transition-state theory on r²SCAN+rVV10 (no better than guessing on published processes) predicts that the initial uptake of tricarbonyl(trimethylenemethane)ruthenium after the inhibitor aniline (100 Pa; a layer with a one-molecule gap in each cell wherever it stays) on bare Ru(0001) versus α-cristobalite SiO2(101) with 4.9 Si-H per nm² (10 Pa precursor partial pressure) (remark: this method missed its lab check on sticking probabilities; first steps on ideal surfaces, not a film's selectivity; this approach missed its lab check on selectivity; uptake on H-terminated cristobalite may be too high; uptake on Ru(0001) may be too high) has a log10 of the uptake rate on Ru(0001) over that on H-terminated cristobalite (150 °C) of 21.7, a log10 of the uptake rate on Ru(0001) over that on H-terminated cristobalite (250 °C) of 18.1 and a log10 of the uptake rate on Ru(0001) over that on H-terminated cristobalite (350 °C) of 15.7.